HSE06 on r2SCAN+rVV10 geometries gives orthorhombic Pca2₁ HfO2 (clamped to the polar phase's (011) plane at -2% biaxial strain, in its own lowest orientation) (remark: not checked against measurements) an energy difference from the polar Pca2_1 film, E − E_film(Pca2_1) of 0.0 meV per formula unit.
DFT (r2SCAN) predicts that gadolinium-doped Hf0.5Zr0.5O2, antipolar orthorhombic phase (Pbca), 6.25% of cation sites doped, 1.56% of oxygen sites vacant as compensation (clamped to the polar phase's (111) plane at +2% biaxial strain, in its own lowest orientation, one quasi-random Hf15Zr15Gd2O63 cell) (remark: not checked against measurements) has an energy difference from the polar Pca2_1 film, E − E_film(Pca2_1) of -5.2 meV per formula unit.
DFT (LDA) gives Ti-substituted Pca2₁ Hf0.5Zr0.5O2, 6.25% of cation sites (clamped to the polar phase's (111) plane at -1% biaxial strain, in its own lowest orientation, one quasi-random Hf15Zr15Ti2O64 cell) (remark: not checked against measurements) an energy difference from the polar Pca2_1 film, E − E_film(Pca2_1) of 0.0 meV per formula unit.
DFT (r2SCAN) predicts that polar orthorhombic (Pca21) Hf0.5Zr0.5O2 with Sc on 6.25% of the cation sites and compensating vacancies on 1.56% of the O sites (clamped to the polar phase's (001) plane at +3% biaxial strain, in its own lowest orientation, one quasi-random Hf15Zr15Sc2O63 cell) (remark: not checked against measurements) has an energy difference from the polar Pca2_1 film, E − E_film(Pca2_1) of -24.6 meV per formula unit.
DFT (LDA) predicts that monoclinic Hf0.5Zr0.5O2, space group P21/c, doped with yttrium (6.25% of cation sites) and containing 1.56% compensating oxygen vacancies (clamped to the polar phase's (001) plane at -2% biaxial strain, in its own lowest orientation, one quasi-random Hf15Zr15Y2O63 cell) (remark: not checked against measurements) has an energy difference from the polar Pca2_1 film, E − E_film(Pca2_1) of -14.6 meV per formula unit.
DFT (PBEsol) predicts that polar orthorhombic (Pca21) HfO2 with Ba on 3.12% of the cation sites and compensating vacancies on 1.56% of the O sites (clamped to the polar phase's (111) plane at +2% biaxial strain, in its own lowest orientation, one quasi-random Hf31BaO63 cell) (remark: not checked against measurements) has an energy difference from the polar Pca2_1 film, E − E_film(Pca2_1) of 0.0 meV per formula unit.
DFT (r2SCAN) predicts that cerium-doped o-HfO2 (Pbcn), dopant content 6.25% of cation sites (clamped to the polar phase's (001) plane at -2% biaxial strain, in its own lowest orientation, one quasi-random Hf30Ce2O64 cell) (remark: not checked against measurements) has an energy difference from the polar Pca2_1 film, E − E_film(Pca2_1) of -11.5 meV per formula unit.
DFT (PBEsol) gives antipolar orthorhombic (Pbca) Hf0.5Zr0.5O2 with Ca on 3.12% of the cation sites and compensating vacancies on 1.56% of the O sites (clamped to the polar phase's (001) plane at +1% biaxial strain, in its own lowest orientation, one quasi-random Zr16Hf15CaO63 cell) (remark: not checked against measurements) an energy difference from the polar Pca2_1 film, E − E_film(Pca2_1) of -16.4 meV per formula unit.